First-principles data

Within optB88-vdW on rev-vdW-DF2 geometries, an ordered monolayer of the phosphonic acid C10H6F17O3P (R-PO(OH)2 → RPO3* + H2, R = 1H,1H,2H,2H-perfluorodecyl) on clean W(110) single-crystal surface (remark: this kind of calculation missed its lab check) is found to have an energetically most favorable coverage on a per-molecule basis (out of 2.36, 2.83 and 3.54) of 3.54 molecules/nm².

An ordered monolayer of the sulfonic acid C8H18O3S (R-SO3H → RSO3* + H*, R = octyl, H* on a surface anion) on bare monoclinic ZrO2(-111) was studied in rev-vdW-DF2 (remark: this kind of calculation missed its lab check), where its coverage Γ with the lowest energy per adsorbed molecule (2.25 or 4.51) equals 2.25 molecules/nm².